Calculated properties

formula & space group & system & theory & remark & result \\
\hline
monoclinic Ni2GeSi & P21/m & - & PBE & - & density of electronic states g(E) within roughly 0.2 eV on either side of the Fermi level 0.291 states/eV per atom \\
monoclinic SiGe2N4 & P21/m & +1.5% shear strain between [001] and [010] & PBE & - & calculated bandgap 2.67 eV \\
monoclinic AgPS3 & C2/m & - & rev-vdW-DF2 & - & reciprocal of the direction-averaged inverse hole effective mass 1.265 m_0 \\
WAg & Pmma & - & PET-OMAD-S (machine-learned potential) & - & ΔH_f 0.64 eV per atom \\
rhombohedral ZrAl2SrO6 & R32 & at 12 GPa & WC & - & calculated bandgap 3.58 eV \\
Ga5In3Se8 & - & 2D sheet, -2% biaxial strain in its plane & HSE06@PBE & - & calculated bandgap 2.92 eV \\
cubic Ga6La & Pm-3m & - & LDA & doubtful: differences from other cells or methods may come from unequal k-meshes, smearings or other settings & density of electronic states g(E) within roughly 0.2 eV on either side of the Fermi level 0.503 states/eV per atom \\
fluorite magnesium difluoride & Fm-3m & -3% uniaxial strain along [110] & PBEsol & - & E_strain 1.390 meV per atom; uniaxial stress (+ tensile, − compressive) -1.484 GPa \\
cubic SnTiBa2O6 & Fm-3m & - & LDA & - & calculated bandgap 2.90 eV \\
hexagonal LiNa2SbO4 & P-6m2 & +0.5% biaxial strain in the (0001) plane & PBEsol & - & lowest optical phonon frequency at Γ (imaginary shown as negative) 101.3 cm⁻¹ \\
Hf2GeSiO8 & I-4 & -1.5% uniaxial strain along [100] & MACE-MPA-0 (machine-learned potential) & - & E_strain 2.231 meV per atom; uniaxial stress (+ tensile, − compressive) -4.609 GPa \\
SrNiSnH & P4/nmm & -1.2% biaxial strain in the (100) plane & vdW-DF2 & - & density of electronic states g(E) within roughly 0.2 eV on either side of the Fermi level 0.343 states/eV per atom \\